Task: estimate the PBE0-D3(BJ)//ωB97X-D3(BJ) result for the gas-phase ion-pair formation e⁻ + GaF2Br → GaFBr⁺ + F⁻ + e⁻ (remark: not checked against measurements).
Answer: thermochemical threshold energy at 0 K 10.19 eV